Calculations on Sn₄SiGe₅ (No. 44) (-3% (010) biaxial strain) with DFT (PBEsol) yield a volume per atom of 26.1 Å³ per atom.
Calculations on HgAg₂SiSTe₃ (No. 8) with DFT (PBEsol) yield a volume per atom of 28.1 Å³ per atom.